Computed values

Crystal & System & Method & Remark & Result \\
\hline
amorphous HfO2 with 6.7 OH per nm² & reaction O-ZrCl3* + H2O → O-ZrCl2(OH)* + HCl (co-reactant's ligand exchange; following O-H* + ZrCl4 → O-ZrCl3* + HCl; the grafted Zr is bonded to one O and one OH of the surface), 1.19 nm² cell & r²SCAN+rVV10 & one patch of a glass that a learned potential made; the saddle may be that of another motion; charges from the smooth valence density & AIM charge of the reacting Zr atom in the transition structure 2.55 e; AIM charge of the reacting Cl atom in the transition structure -0.32 e; AIM charge of the reacting O atom in the transition structure -1.33 e; AIM charge of the reacting H atom in the transition structure 0.33 e \\
bare (-111) surface of monoclinic ZrO2 & reaction Ti(NMe2)4 → Ti(NMe2)3* + NMe2* (dissociative adsorption), in-plane supercell area of 1.33 nm² & r²SCAN+rVV10 & charges from the smooth valence density & AIM charge of the reacting Zr atom in the transition structure 2.65 e; AIM charge of the reacting O atom in the transition structure -1.25 e; AIM charge of the reacting Ti atom in the transition structure 2.08 e; AIM charge of the reacting N atom in the transition structure -1.26 e \\